First-principles data

initially bare NiSi(010), in the setting Pnma, whose b is the shortest axis, after adsorbing 21.3 O per nm², reaction 1/2 O2(g) → O(surface), 1.13 nm² cell / RPBE//r2SCAN+rVV10 (remark: not checked against measurements; a rebuilt layer, which a real surface needn't reach; the starting surface has a lower form) / coverage-averaged reaction energy, 0 → this coverage: -3.40 eV / average reaction energy from 14.2 per nm² to this coverage: -3.26 eV
initially clean monoclinic WO3(001) with 3.7 O atoms per nm² replaced by S, reaction O(surface) + H2S(g) → S(surface) + H2O(g), 1.08 nm² cell / RPBE//r2SCAN+rVV10 (remark: not checked against measurements) / coverage-averaged reaction energy, 0 → this coverage: 0.21 eV / average reaction energy from 2.8 per nm² to this coverage: 0.22 eV
initially bare hexagonal La2O3(0001), after adsorbing 11.6 HCl per nm², reaction HCl(g) → HCl(surface, split or whole), 1.20 nm² cell / r2SCAN+rVV10 (remark: not checked against measurements; a rebuilt layer, which a real surface needn't reach) / coverage-averaged reaction energy, 0 → this coverage: -2.06 eV / average reaction energy from 7.5 per nm² to this coverage: -1.71 eV
initially clean Si(111)-(2×2) adatom–rest-atom surface after adsorption of 1.3 Cl atoms per nm², reaction 1/2 Cl2(g) → Cl(surface), 1.53 nm² cell / HSE06//r2SCAN+rVV10 (remark: r2SCAN+rVV10 missed its lab check on metals) / coverage-averaged reaction energy, 0 → this coverage: -2.63 eV
diamond(100)-(2×1), with one H on each dimer atom, after replacing 15.8 H per nm² by F, reaction H(surface) + HF(g) → F(surface) + H2(g), 1.01 nm² cell / r2SCAN+rVV10 (remark: this method missed its lab check on metals) / coverage-averaged reaction energy, 0 → this coverage: 1.00 eV / average reaction energy from 11.9 per nm² to this coverage: 1.35 eV
clean ZrN(100) surface after uptake of 2.4 Br atoms/nm², reaction Br(g) → Br(surface), 0.84 nm² cell / r2SCAN+rVV10 (remark: not checked against measurements) / coverage-averaged reaction energy, 0 → this coverage: -4.28 eV
initially bare GaN(10-10), after replacing 6.1 N per nm² by 3 F each, reaction N(surface) + 3/2 F2(g) → 3 F(surface) + 1/2 N2(g), 0.99 nm² cell / RPBE//r2SCAN+rVV10 (remark: not checked against measurements; a rebuilt layer, which a real surface needn't reach) / coverage-averaged reaction energy, 0 → this coverage: -9.69 eV
initially bare InP(110), after adsorbing 24.5 O per nm², reaction 1/2 O2(g) → O(surface), 1.47 nm² cell / rev-vdW-DF2//r2SCAN+rVV10 (remark: r2SCAN+rVV10 missed its lab check on metals; a rebuilt layer, which a real surface needn't reach) / coverage-averaged reaction energy, 0 → this coverage: -2.90 eV / average reaction energy from 16.3 per nm² to this coverage: -2.83 eV